DFT results

[GGA-PBEsol] Rh (remark: doubtful): elastic constant C11 = 473.5 GPa, elastic constant C12 = 210.1 GPa, Poisson's ratio (Hill average) = 0.253, longitudinal speed of sound in a polycrystal = 6.496 km/s; vs measured: C11 413 GPa (single crystal), C12 194 GPa (fcc, 300 K), Poisson's ratio 0.26 (fcc, 298 K, annealed), longitudinal speed of sound 6190 m/s
[PET-OMat-S (machine-learned potential)] LiAu (Pm-3m, #221), with the lattice vectors of AuMg: elastic constant C11 = 13.87 GPa, elastic constant C12 = 23.86 GPa, elastic constant C44 = 20.55 GPa
[GGA-PBEsol] La (Im-3m) (remark: doubtful: the cell is unstable against strain in DFT): elastic constant C11 = -13.76 GPa, elastic constant C12 = 50.51 GPa, elastic constant C44 = 5.39 GPa; vs measured: C44 10 GPa (bcc, bcc phase, stabilised by temperature)
[r²SCAN] Fe4N (Pm-3m, #221) (remark: doubtful): elastic constant C11 = 299.2 GPa, elastic constant C12 = 154.9 GPa, elastic constant C44 = -0.56 GPa
[PET-OMAD-S (machine-learned potential)] Al6WNb (P4/mmm, #123): elastic constant C11 = 173.0 GPa, elastic constant C12 = 178.2 GPa, elastic constant C13 = 60.47 GPa, elastic constant C33 = 280.4 GPa, elastic constant C44 = 89.98 GPa
[DFT-LDA] BiZnBaF (P4/nmm, #129) (remark: doubtful: the cell is unstable against strain in DFT): elastic constant C11 = 98.02 GPa, elastic constant C12 = 37.04 GPa, elastic constant C13 = 40.11 GPa, elastic constant C33 = 49.99 GPa, elastic constant C44 = -191.9 GPa
[PET-MAD-S 1.6 (machine-learned potential)] Ag4MgSb2 (R-3m, #166): elastic constant C11 = 97.57 GPa, elastic constant C12 = 74.68 GPa, elastic constant C13 = 48.32 GPa, elastic constant C33 = 69.88 GPa, elastic constant C44 = 4.30 GPa
[SevenNet-l3i5 (machine-learned potential)] AuInO (P4/mmm, #123) (remark: doubtful: the cell is unstable against strain in DFT): elastic constant C11 = 159.0 GPa, elastic constant C12 = 139.3 GPa, elastic constant C13 = 6.14 GPa, elastic constant C33 = 153.3 GPa, elastic constant C44 = 10.69 GPa